With r2SCAN+rVV10//rev-vdW-DF2, we obtain for CH3NC(CH2)NCH3 adsorbed on Al/Cu-terminated θ-CuAl2(101) (remark: the same calculation in rev-vdW-DF2 missed its lab check) a formation energy (against CH4(g), NH3(g) and H2(g)) of 4.26 eV. With rev-vdW-DF2, we obtain for CHOH adsorbed on Ir(111) precovered with 7.8 CO per nm² (1.03 nm² cell) (remark: this method missed its lab check on clean surfaces; the layer rearranges into a higher form than its reference, and a lower one may exist) a formation energy (against CH4(g), H2O(g) and H2(g)) of 1.47 eV and a change in adsorption energy from the clean surface (positive if weaker) of 0.54 eV. Calculations on Al_In near the a-Al2O3/a-In3GaZn2O8 interface (0.1 Å into the amorphous Al2O3 from interface 1, at a site bonded to 5 O, Fermi level at the VBM of amorphous In3GaZn2O8, against fcc Al and tetragonal In) with DFT-r2SCAN (remark: one site in one model; not checked against measurements) yield a formation energy (charge +2) of -3.38 eV, a formation energy (charge +1) of -3.30 eV and a formation energy (charge 0) of -3.29 eV. Calculations on Rh(cod)Cp adsorbed on Rh(211) precovered with 7.9 O per nm² (1.78 nm² cell, cod: 1,5-cyclooctadiene) with RPBE//rev-vdW-DF2 (remark: the same calculation in rev-vdW-DF2 missed its lab check on clean surfaces) yield a formation energy (against Rh(cod)Cp(g)) of 2.58 eV and a change in adsorption energy from the clean surface (positive if weaker) of 2.40 eV. With r2SCAN+rVV10//rev-vdW-DF2, we obtain for RuO(chd) adsorbed on Ru(10-15) precovered with 11.8 O per nm² (1.35 nm² cell, chd: 1,3-cyclohexadiene) (remark: the same calculation in rev-vdW-DF2 missed its lab check on clean surfaces; the layer rearranges into a higher form than its reference, and a lower one may exist; an adsorbed state may be short-lived; the search may have missed a lower arrangement of the layer) a formation energy (against Ru(s), CH4(g), H2O(g) and H2(g)) of 7.53 eV. Calculations on oxygen vacancy (V_O) close to the interface between amorphous La2O3 and amorphous SiO2 (4.9 Å into the amorphous La2O3 from interface 2, site bonded to 4 La, EF at the VBM of amorphous La2O3, vs. O2 molecules) with HISS (remark: one site in one model; not checked against measurements) yield a formation energy (charge +1) of 2.00 eV and a formation energy (charge 0) of 6.81 eV. With r2SCAN+rVV10//rev-vdW-DF2, we obtain for CH3C(CH2)CH2 adsorbed on the Al-terminated Ni2Al3(10-11) surface (remark: the same calculation in rev-vdW-DF2 missed its lab check) a formation energy (against CH4(g) and H2(g)) of 2.54 eV. With rev-vdW-DF2, we obtain for CCNH adsorbed on the Pt (111) facet (remark: this method missed its lab check) a formation energy (against CH4(g), NH3(g) and H2(g)) of 3.37 eV. Calculations on O interstitial defect in amorphous InGaZnO4, cooling rate = 270 K/ps (at a site where it rests at charge 0 as a peroxide ion, with O bonded to Ga at 2.05 Å, and O bonded to Zn at 1.98 Å, In at 2.28 Å, In at 2.29 Å, Fermi level at the conduction band minimum, against ½O2) with HISS (remark: a learned potential made the glass; not checked against measurements, and a related check on crystals missed; one site in one model) yield a formation energy (charge -2) of -1.76 eV. With DFT-HSE06, we obtain for interstitial H near the interface of SiO2 on the polar faces of Al0.25Ga0.75N (1.5 Å into the amorphous SiO2 from interface 1, the metal face, (0001), of Al0.25Ga0.75N against SiO2, bonded to 1 O at charge +1, bonded to 1 Ga at charge -1, Fermi level at the VBM of Al0.25Ga0.75N, against H2 molecules) (remark: one site in one model; not checked against measurements) a formation energy (charge +1) of -2.45 eV and a formation energy (charge -1) of 2.64 eV. Calculations on Al(iPr-amd)I adsorbed on Al/Cu-terminated η2-CuAl(001) (axes b < c < a) (iPr-amd: N,N'-diisopropylacetamidinate) with RPBE//rev-vdW-DF2 (remark: the same calculation in rev-vdW-DF2 missed its lab check) yield a formation energy (against Al(s), CH4(g), NH3(g), HI(g) and H2(g)) of 6.64 eV. Calculations on atomic H on H-precovered (15.4 nm⁻²) Co/Si-terminated CoSi(100) (lateral cell area: 1.56 nm²) with r2SCAN+rVV10//rev-vdW-DF2 (remark: the same calculation in rev-vdW-DF2 missed its lab check on clean surfaces; the slab's lower magnetic state isn't used) yield a formation energy (against H2(g)) of -0.18 eV. With optB88-vdW//rev-vdW-DF2, we obtain for H on Mo3Si(110), Si-terminated and precovered with 17.7 Si adatoms/nm² (lateral cell area: 1.35 nm²) (remark: the same calculation in rev-vdW-DF2 missed its lab check on clean surfaces; the surface itself rearranges; the layer rearranges into a lower form than its reference; the search may have missed a lower arrangement of the layer) a formation energy (against H2(g)) of -0.39 eV and a change in adsorption energy from the clean surface (positive if weaker) of -0.37 eV. With DD-PBE0, we obtain for an O vacancy in amorphous In-Ga-Sn-Zn oxide (In:Ga:Sn:Zn = 2:1:1:2) (site average, EF at the conduction-band edge, referenced to ½O2) (remark: a learned potential made the glass; not checked against measurements) a formation energy (charge +2) of 3.46 eV. Calculations on BBr2 adsorbed on the Mo (111) facet with r2SCAN+rVV10//rev-vdW-DF2 (remark: the same calculation in rev-vdW-DF2 missed its lab check; some starts fell apart, so it may be short-lived) yield a formation energy (against HBr(g), BH3(g) and H2(g)) of -3.68 eV. With DFT-HSE06, we obtain for O_i near the SiO2/Si0.75Ge0.25(001) interface, Si0.75Ge0.25 coherently strained to Si (2.4 Å into the amorphous SiO2 from interface 1, bonded to 2 Si at charge 0, bonded to 2 Si at charge -2, Fermi level at the VBM of Si0.75Ge0.25, against O2 molecules) (remark: one site in one model; the defect moves or rebonds away from this site; not checked against measurements) a formation energy (charge 0) of 1.31 eV. With rev-vdW-DF2, we obtain for SiH3 adsorbed on Ni-terminated δ-Ni2Si(100) (axes b < a < c) precovered with 13.4 Si per nm² (1.05 nm² cell) (remark: this method missed its lab check on clean surfaces; the surface itself rearranges) a formation energy (against SiH4(g) and H2(g)) of -0.90 eV and a change in adsorption energy from the clean surface (positive if weaker) of 0.97 eV. Calculations on adsorbed SiH2I on NiSi(111) (mixed Ni/Si termination, Cl precoverage 6.9 nm⁻²) (lateral cell area: 1.16 nm²) with rev-vdW-DF2 (remark: this method missed its lab check on clean surfaces) yield a formation energy (against SiH4(g), HI(g) and H2(g)) of -1.11 eV and a change in adsorption energy from the clean surface (positive if weaker) of 0.72 eV. Calculations on a-In-Ga-Zn-O (In:Ga:Zn = 2:3:1) containing an O_i defect (site that relaxes to a peroxide ion in charge state 0, with one O bonded to Ga at 1.90 Å and In at 2.16 Å and the second O to Ga at 1.94 Å and Zn at 2.18 Å, EF = E_CBM, μ referenced to ½O2) with DD-PBE0 (remark: a learned potential made the glass; not checked against measurements, and a related check on crystals missed; a single hole may be bound too weakly; one site in one model; includes a lasting rearrangement of the glass) yield a formation energy (charge -1) of -0.36 eV. With HISS, we obtain for an O-vacancy defect near the SiO2/Si0.25Ge0.75(001) interface, Si0.25Ge0.75 strain-free (1.6 Å deep in amorphous SiO2 from interface 2, site coordinated to 2 Si, EF = 0 measured from the Si0.25Ge0.75 VBM, molecular O2 reference) (remark: one site in one model; not checked against measurements) a formation energy (charge +2) of 8.03 eV, a formation energy (charge +1) of 8.00 eV and a formation energy (charge 0) of 5.57 eV. With r2SCAN+rVV10//rev-vdW-DF2, we obtain for atomic O on O-precovered (5.9 nm⁻²) Al/Rh-terminated RhAl(110) (lateral cell area: 1.01 nm²) (remark: the same calculation in rev-vdW-DF2 missed its lab check on clean surfaces) a formation energy (against H2O(g) and H2(g)) of -0.63 eV and a change in adsorption energy from the clean surface (positive if weaker) of -0.04 eV. Calculations on interstitial O near the interface of amorphous SiO2 on amorphous InGaZnO4 (model 2) (depth 0.4 Å from interface 2 into amorphous SiO2, bonded to 2 O (charge +2), to 1 Si + 2 Zn (charge -2), EF at VBM(a-InGaZnO4), relative to gas-phase O2 molecules) with HISS (remark: one site in one model; not checked against measurements) yield a formation energy (charge +2) of -2.03 eV, a formation energy (charge +1) of -0.29 eV and a formation energy (charge 0) of 1.44 eV. Calculations on interstitial O near the a-HfO2/a-InGa3Zn2O8 interface (depth 0.7 Å from interface 1 into amorphous HfO2, bonded to 1 O (charge +2), to 2 Hf + 2 Zn (charge -2), EF at VBM(a-InGa3Zn2O8), relative to gas-phase O2 molecules) with DFT-r2SCAN (remark: one site in one model; its depth differs with its charge; not checked against measurements) yield a formation energy (charge +1) of 0.06 eV. With HISS, we obtain for interstitial F near the a-HfO2/a-In3GaZn2O8 interface (0.6 Å into the amorphous HfO2 from interface 2, bonded to 1 Hf at charge +1, bonded to 2 Hf at charge -1, Fermi level at the VBM of amorphous In3GaZn2O8, against F2 molecules) (remark: one site in one model; not converged with the cell's size; not checked against measurements) a formation energy (charge +1) of -3.06 eV.